initial complex formed between AlF₃ and SiHCl in the gas phase en route to the insertion product Al(SiHClF)F₂, singlet state by ωB97M-V//ωB97X-D3(BJ) (remark: not checked against measurements) → ΔH_298 with respect to the isolated reactants -133.8 kJ/mol
product-side complex on the gas-phase ligand-exchange pathway from TaH₃(CH₃O)₂ + SiH₄ to TaH₄(CH₃O) + SiH₃OCH₃, singlet state by ωB97M-V//ωB97X-D3(BJ) (remark: not checked against measurements) → ΔH_298 with respect to the isolated reactants 40.0 kJ/mol
intermediate of the gas-phase ligand exchange Rh(C2H4)2(acac) + GeH4 → RhH(C2H4)2 + GeH3OC(CH3)(CHC(CH3)(O)), singlet, whose only reacting bonds are the old Rh-O and the new Rh-H; acac: acetylacetonate by PW6B95-D3(BJ)//ωB97X-D3(BJ) (remark: not checked against measurements) → ΔH_298 with respect to the isolated reactants 4.8 kJ/mol
an intermediate of the gas-phase abstraction Ta(CH3)3Cl2 + SiCl3 → Ta(CH3)3Cl + SiCl4, doublet, with both the old and the new bonds, off the path by PBE0-D3(BJ)//ωB97X-D3(BJ) (remark: not checked against measurements; strong spin-orbit coupling is left out) → ΔH_298 with respect to the isolated reactants -20.7 kJ/mol
product-side complex on the gas-phase ligand-exchange pathway from ZrF₄ + SiH₂I₂ to ZrF₃I + SiH₂FI, singlet state by PW6B95-D3(BJ)//ωB97X-D3(BJ) (remark: not checked against measurements) → ΔH_298 with respect to the isolated reactants -49.4 kJ/mol
WO(CH₃O)₃Cl···CH₃OH precursor complex on the gas-phase protolysis pathway to WO(CH₃O)₄ + HCl, singlet state by PBE0-D3(BJ)//ωB97X-D3(BJ) (remark: not checked against measurements) → ΔH_298 with respect to the isolated reactants -55.5 kJ/mol
reactant complex of the gas-phase abstraction Al(CH3CH(CH3)O)(CH3)2 + CF3 → Al(CH3CH(CH2)O)(CH3)2 + CHF3, spin-1/2 state by ωB97M-V//ωB97X-D3(BJ) (remark: not checked against measurements) → ΔH_298 with respect to the isolated reactants -13.1 kJ/mol
reactant complex of the gas-phase reaction MoH2Cp2 + Si(NH2)(OSiH3)3 → MoH2(NH2)Cp + Si(OSiH3)3(cyclo[CHCHCHCHCH]), singlet; second reactant: a molecular model of an amino group on oxide; surface modeled: silicon oxynitride by PBE0-D3(BJ)//ωB97X-D3(BJ) (remark: not checked against measurements) → ΔH_298 with respect to the isolated reactants -38.1 kJ/mol